Simulation summary

[r2SCAN meta-GGA] Mn2ZnO6 in P-31m: transverse speed of sound in a polycrystal = 3.430 km/s, elastic Debye temperature = 538.5 K
[HSE06 hybrid DFT] ZrCuGaSe3 in Cmcm, (010) surface, 13.4 Å film: calculated smallest direct gap = 1.103 eV
[r2SCAN meta-GGA] Ge6SiC (010) in Cm, 5.6 Å thick layer: density of states within about 0.2 eV of the Fermi level = 0.290 states/eV per atom
[PET-MAD-S 1.6 (machine-learned potential)] Cs2Rb2AgAu3S2Se2 in P1: transverse speed of sound in a polycrystal = 1.077 km/s, elastic Debye temperature = 107.8 K
[r2SCAN+SOC] Ir2Ga in P2/m, Va_Ir[0] (next to 2 Ga and 10 Ir), 24-site supercell, μ_Ga at the Ga-rich limit (remark: doubtful: it includes the strain energy of another functional's geometry): formation energy = 1.25 eV
[PBEsol+D3(BJ)] CsKNa10As4 in C2/m (remark: doubtful: it includes the strain energy of another functional's geometry): energy of mixing from CsNa5As2 and KNa5As2 in the Immm structure = 3.004 meV/atom
[r2SCAN+D3(BJ)] Pt3TeS5 in Cm, sheet, 2 ML: calculated smallest direct gap = 0.892 eV
[r2SCAN+SOC] ZrRhGa in P-62m: density of states within about 0.2 eV of the Fermi level = 0.566 states/eV per atom
[r2SCAN meta-GGA] ScMnNi4 in F-43m, Cu_Ni, 1 out of 16: density of states within about 0.4 eV of the Fermi level = 0.722 states/eV per atom, spin polarisation near the Fermi level = -47.01 %, net spin moment of the cell = 21.49 μB, largest spin moment on one atom = 4.121 μB
[DFT (PBEsol)] CaRu2C2 (100) in I4/mmm, 5.7 Å thick layer (remark: doubtful): work function = 4.42 eV
[r2SCAN+D3(BJ)] CuZrI6 in C2, Va_I[0] (next to 1 Zr), 32-atom simulation cell: net spin moment of the cell = 2.975 μB, largest spin moment on one atom = 0.352 μB
[r2SCAN+D3(BJ)-ATM] Hf2GaN in R3m (remark: doubtful: it includes the strain energy of another functional's geometry): formation energy = -1.23 eV/atom
[r2SCAN meta-GGA] Cd2Hg3S3Se2 in Imm2, (010) surface, 4.2 Å film: electron affinity = 4.13 eV
[MS-PBEl] WIrRhAl in I4/mmm: volume = 14.0 Å³/atom
[HSE06 hybrid DFT] Ge5Si7 in P2, Va_Ge[0] (site 3 of 3), 48-atom simulation cell: calculated gap between filled and empty levels = 0.000 eV
[DFT (PBEsol)] Ca2MnSbO6 in C2/m, Mn_Ca[0], 40-atom simulation cell (remark: not the ground state): net spin moment of the cell = 21 μB, largest spin moment on one atom = 4.221 μB
[r2SCAN meta-GGA] Cd6SSeTe4 in P3m1, P_Te (site 3 of 4), 1 out of 12: lattice constant a = 4.461 Å, lattice constant c = 22.09 Å, mean distance from the doped site to its 4 nearest neighbours = 2.492 Å, change in volume per atom = -2.111 %
[MACE-MPA-0 (machine-learned potential)] Ca2AgZn4Ge3 in P-4m2, Va_Ca[0], 30-atom cell, μi = μi(pure element): formation energy = 2.47 eV
[HSE06 hybrid DFT] YBiSe (100) in P4/nmm, 6.3 Å thick layer (remark: doubtful: it includes the strain energy of another functional's geometry): surface energy = 0.73 J/m2
[DD-r2SCANH] Ru4Ge3Si3 in C2, Va_Si[0] (8-fold site), 40-atom simulation cell: calculated widest gap near the Fermi level = 0.323 eV
[vdW-DF2] perovskite InCrO3 (100), 10.7 Å thick layer (remark: not the ground state): electron affinity = 5.12 eV
[HSE06 hybrid DFT] Y2Fe3Al in R-3m, Hf substituting for Y, 1 in 8: density of states within about 0.4 eV of the Fermi level = 0.555 states/eV per atom, spin polarisation near the Fermi level = -15.12 %, net spin moment of the cell = 24.45 μB, largest spin moment on one atom = 2.850 μB
[rVV10] SnTeS4 in Pmn21, Bi_Te, 1 out of 4 (remark: doubtful): net spin moment of the cell = 0.434 μB, largest spin moment on one atom = 0.061 μB
[r2SCAN+rVV10] Pt4NiAlCo4 in Cmmm: formation energy = -0.29 eV/atom
[DFT-LDA] Mg2CdZnSe4 in P3m1, Al_Cd, 1 out of 4 (remark: doubtful: it includes the strain energy of another functional's geometry): substitution energy = 0.29 eV
[HSE06 hybrid DFT] HfSi2 in C2/c, Nb substituting for Hf, 1 in 10: substitution energy = 0.58 eV
[PET-OMAD-S (machine-learned potential)] ScZrP2 in R-3m (remark: without LO-TO splitting): highest zone-center phonon frequency = 356 cm-1
[rev-vdW-DF2] alpha-HGaO2 (010) in Pnma, 7.4 Å thick layer (remark: doubtful: it includes the strain energy of another functional's geometry): surface energy = 1.45 J/m2
[r2SCAN-L] CsLi2Sb in Pmmn: mean electron effective mass = 0.28 m_e
[BLYP+U+SOC] Eu2Zn4SiGe3 in Amm2: net magnetic moment = 1.40 μB/atom
[DFT (PBEsol)] Mo2SiGe3 (010) in Cm, 4.9 Å thick layer: surface energy = 2.19 J/m2
[MACE-MPA-0 (machine-learned potential)] LiNi2P2 in I4/mmm, Va_Ni[0], 25-atom cell, μi = μi(pure element): formation energy = 1.19 eV